Calculated properties

hexagonal Y<sub>3</sub>Rh<sub>2</sub>IrSn<sub>3</sub> (P-62m) | r²SCAN | permittivity at 633 nm (ε1) 7.5 | permittivity at 633 nm (ε2) 16
Ba4YMn3O12 (R-3m) | r2SCAN+U | shear modulus 48.1 GPa | Young's modulus 127 GPa | Poisson ratio 0.32 | density 5.95 g/cm³ | hydrostatic bulk modulus 118 GPa | universal anisotropy index 0.90
KLi4Pd3F12 (Im-3) | r²SCAN | mean interband ε2 from 800 to 2500 nm 0.64
tetragonal K<sub>2</sub>CuNiF<sub>6</sub> (P4/mmm) | HSE | theoretical band gap 2.3 eV
trigonal YbAl<sub>2</sub>C<sub>2</sub> (P-3m1) | r²SCAN | volume 13 Å³/atom
Ba2Cu4USe6 (No. 14) | r²SCAN | magnetisation 0.076 T
orthorhombic La<sub>3</sub>Cu<sub>9</sub>Zn<sub>2</sub> (Immm) | r²SCAN | electrons per atom (filled shells, Zn 3d) 10 | band centre from the Fermi level (filled shells, Zn 3d) -7.50 eV
Cu3Ag (Pmmm) | r²SCAN | mean interband ε2 from 800 to 2500 nm 6.3
C3H10CdNO7P (Cc) | r2SCAN+rVV10 | bulk modulus 37 GPa
hexagonal Sr<sub>2</sub>Mg<sub>6</sub>In<sub>3</sub> (P-62m) | r²SCAN | volume 29 Å³/atom
Y3PtAl5 (P-62m) | r²SCAN | shear modulus 67.6 GPa | Young's modulus 163 GPa | Poisson ratio 0.21 | density 5.35 g/cm³ | hydrostatic bulk modulus 92.1 GPa | universal anisotropy index 0.32
trigonal Zr<sub>9</sub>C<sub>2</sub>N<sub>4</sub> (P-3c1) | r²SCAN | volume 15 Å³/atom
Nb6VRh (I4/mmm) | r²SCAN | net moment 0.0 μB/atom
tetragonal SrAu<sub>2</sub>Sn<sub>2</sub> (I4/mmm) | r²SCAN | mean Bader basin volume (Sr) 20.5 Å³ | mean Bader basin volume (Au) 28.7 Å³ | mean Bader basin volume (Sn) 24.4 Å³
cubic Y<sub>6</sub>Al<sub>2</sub>C (Fm-3m) | r²SCAN | nearest neighbours (Y–C) 2.39 Å | nearest neighbours (Y–Al) 3.43 Å
Ca2Ga2O2Se3 (P-3m1) | r2SCAN+rVV10 | shear modulus 25.0 GPa | Young's modulus 62.6 GPa | Poisson ratio 0.25 | density 4.35 g/cm³ | hydrostatic bulk modulus 38.9 GPa | universal anisotropy index 1.5
tetragonal CuGa<sub>2</sub>O<sub>4</sub> (I4<sub>1</sub>/amd) | r2SCAN+U | nearest neighbours (Cu–O) 1.97 Å | nearest neighbours (Ga–O) 1.98 Å
monoclinic Ca<sub>2</sub>AgGaN (P2<sub>1</sub>/m) | r²SCAN | energy of formation -0.6 eV/atom
Ra(OH)2·H2O (Pmc21) | r2SCAN+rVV10 | volume 11 Å³/atom
InBi (F-43m) | r2SCAN+rVV10 | band centre from the Fermi level (filled shells, Bi 6p) -2.54 eV
rhombohedral Rb<sub>3</sub>NaMnCl<sub>6</sub> (R-3m) | r2SCAN+U+rVV10 | distance to the next valence band of its spin 0.04 eV
orthorhombic Rb<sub>4</sub>BaSi<sub>3</sub>O<sub>9</sub> (Ama2) | r²SCAN | hole mass (along a) 16 m_e
AlWO4 (C2/m) | r2SCAN+U | hole mass (at 40° from a) 6.2 m_e | hole mass (along b) 8.3 m_e
Rb12O5F2 (C2/m) | r2SCAN+rVV10 | hole mass (along b) 4.8 m_e | hole mass (at 3° from a) 5.4 m_e